Simulation summary

[r2SCAN+rVV10] slab model of the orthorhombic Pca21 Hf0.5Zr0.5O2 (001) surface (free-standing, 6 cation layers), polarization along c, Hf and Zr on alternating planes, (1×2) surface cell of 53 Å² with 1 extra F⁻ on the positive side and 1 F on O sites on the negative side (remark: not checked against measurements): relaxation of the metal-layer spacing d_3,4 compared with the bulk crystal (first layer on the positive side of the polarization) = 0.5 %, relaxation of the metal-layer spacing d_4,5 compared with the bulk crystal (first layer on the positive side of the polarization) = 1.9 %, relaxation of the metal-layer spacing d_5,6 compared with the bulk crystal (first layer on the positive side of the polarization) = 0.2 %